PBEsol+SOC gives Zr substituting for Ta (site 1 of 3) in Ta7Nb in I4/mmm (14.3% Zr) an electronic density of states near the Fermi level (within about 0.4 eV) of 1.447 states/eV per atom. r2SCAN gives a neutral Al antisite on the Mg site (AlMg) in MgZr2Al intermetallic in P4/mmm, No. 123 (calculated in a cell of 36 atoms) an electronic density of states near the Fermi level (within about 0.4 eV) of 0.716 states/eV per atom. r2SCAN predicts that a neutral vacant Au site (VAu) (site 5 of 5) in Au12Ag3Ga intermetallic in P4/mmm, No. 123 (calculated in a cell of 32 atoms) has an electronic density of states near the Fermi level (within about 0.4 eV) of 0.296 states/eV per atom. r²SCAN+SOC gives the strontium zinc aluminum silicide Sr4Zn2AlSi5 in P-6m2, No. 187 an electronic density of states near the Fermi level (within about 0.4 eV) of 0.354 states/eV per atom.